- Fe₂CoNiB₄ (Pm, #6): DFT (PBEsol) lattice constant a 3.940 Å, b 2.986 Å, lattice parameter c 5.207 Å, conventional unit-cell parameter β 90.85 deg